First-principles data

formula & space group & system & theory & result \\
\hline
Cu3 Ir1 Ta4 & Pmmm, orthorhombic & +1.5% uniaxial strain along [010] & HISS+SOC & average volume per atom 15 Å³/atom \\
Cd1 Cu2 Se4 Sn1 & C2, monoclinic & - & LDA (VWN) & density of states within about 0.4 eV of the Fermi energy 0.473 states/eV per atom \\